Compound  Space group  Functional  Result
tetragonal PrMnSi  No. 129  DFT-r2SCAN  electron occupation of the 5d subshell per praseodymium atom 2.3; E_F-referenced center of mass of the occupied Pr 5d partial DOS -2.08 eV; electron occupation of the 3d subshell per manganese atom 5.5; E_F-referenced center of mass of the occupied Mn 3d partial DOS -3.39 eV; electron occupation of the 3p subshell per silicon atom 3.3; E_F-referenced center of mass of the occupied Si 3p partial DOS -2.69 eV
tetragonal Y2TiInN  No. 123  DFT-r2SCAN  electron occupation of the 4d subshell per yttrium atom 2.0; E_F-referenced center of mass of the occupied Y 4d partial DOS -2.29 eV; electron occupation of the 3d subshell per titanium atom 2.6; E_F-referenced center of mass of the occupied Ti 3d partial DOS -1.73 eV; electron occupation of the 5s subshell per indium atom 1.1; E_F-referenced center of mass of the occupied In 5s partial DOS -6.00 eV
RbAgPtCl6  P312  r2SCAN+rVV10  electron occupation of the 4p subshell per rubidium atom 6.0; band center ε_4p − E_VBM of occupied Rb states -9.71 eV; electron occupation of the 4d subshell per silver atom 9.9; band center ε_4d − E_VBM of occupied Ag states -1.44 eV; electron occupation of the 5d subshell per platinum atom 8.0; band center ε_5d − E_VBM of occupied Pt states -4.19 eV
rhombohedral La6RuRhPt2  No. 146  DFT-r2SCAN  electron occupation of the 4d subshell per rhodium atom 8.4; E_F-referenced center of mass of the occupied Rh 4d partial DOS -2.57 eV; electron occupation of the 5d subshell per platinum atom 8.9; E_F-referenced center of mass of the occupied Pt 5d partial DOS -3.89 eV
orthorhombic PbHfO3  No. 55  DFT-r2SCAN  electron occupation of the 2p subshell per oxygen atom 5.0; band center ε_2p − E_VBM of occupied O states -2.38 eV
Sr5Pd3  I4/mcm  DFT-r2SCAN  electron occupation of the 4d subshell per palladium atom 9.7; E_F-referenced center of mass of the occupied Pd 4d partial DOS -2.66 eV
Tl2Pu3TeO12  P-1  r2SCAN+U  electron occupation of the 2p subshell per oxygen atom 4.6; band center ε_2p − E_VBM of occupied O states -3.00 eV
C12H9N5PtS2  P-1  r2SCAN+rVV10  electron occupation of the 5d subshell per platinum atom 8.6; band center ε_5d − E_VBM of occupied Pt states -2.17 eV; electron occupation of the 2p subshell per carbon atom 2.5; band center ε_2p − E_VBM of occupied C states -5.17 eV; electron occupation of the 2p subshell per nitrogen atom 3.5; band center ε_2p − E_VBM of occupied N states -4.63 eV
cubic Sr2HoReO6  No. 225  DFT-r2SCAN  electron occupation of the 5d subshell per holmium atom 1.5; E_F-referenced center of mass of the occupied Ho 5d partial DOS -5.19 eV; electron occupation of the 5d subshell per rhenium atom 4.3; E_F-referenced center of mass of the occupied Re 5d partial DOS -5.25 eV; electron occupation of the 2p subshell per oxygen atom 5.0; E_F-referenced center of mass of the occupied O 2p partial DOS -4.66 eV
monoclinic Ba2In2Sn2As  No. 12  DFT-r2SCAN  electron occupation of the 5p subshell per barium atom 6.0; E_F-referenced center of mass of the occupied Ba 5p partial DOS -13.79 eV; electron occupation of the 5s subshell per indium atom 1.4; E_F-referenced center of mass of the occupied In 5s partial DOS -4.68 eV; electron occupation of the 5p subshell per indium atom 1.8; electron occupation of the 5s subshell per tin atom 1.6
tetragonal Hf3RhIr2  No. 123  DFT-r2SCAN  electron occupation of the 5d subshell per hafnium atom 2.9; E_F-referenced center of mass of the occupied Hf 5d partial DOS -3.55 eV; electron occupation of the 4d subshell per rhodium atom 8.3; E_F-referenced center of mass of the occupied Rh 4d partial DOS -3.36 eV; electron occupation of the 5d subshell per iridium atom 8.0; E_F-referenced center of mass of the occupied Ir 5d partial DOS -3.65 eV
monoclinic Ag2Mg3F8  No. 12  DFT-r2SCAN  electron occupation of the 4d subshell per silver atom 10; band center ε_4d − E_VBM of occupied Ag states -0.47 eV; electron occupation of the 2p subshell per fluorine atom 5.8; band center ε_2p − E_VBM of occupied F states -3.91 eV